We ran harmonic transition-state theory on RPBE//rev-vdW-DF2 on the reaction SiN(CH3)2* → N(CH3)2* + Si* on Mo(321) and found that its log10 of the forward rate constant in s⁻¹ (200 °C) is 9.2, its log10 of the forward rate constant in s⁻¹ (300 °C) is 9.9, its log10 of the forward rate constant in s⁻¹ (400 °C) is 10.4 and its log10 of the backward rate constant in s⁻¹ (300 °C, per site at unit coverages) is 1.8.
We ran harmonic transition-state theory on optB88-vdW//rev-vdW-DF2 on the elementary step CH$_2$NH* + * → CH$_2$* + NH* on Ru(10$\bar{1}$5) (remark: the same calculation in rev-vdW-DF2 missed its lab check on barriers) and found that its log10 of the forward rate constant in s⁻¹ (200 °C) is 1.0, its log10 of the forward rate constant in s⁻¹ (300 °C) is 3.1, its log10 of the forward rate constant in s⁻¹ (400 °C) is 4.6, its log10 of the backward rate constant in s⁻¹ (300 °C, per site at unit coverages) is -0.3 and its log10 of the reaction probability per collision from the gas (300 °C) is 0.0.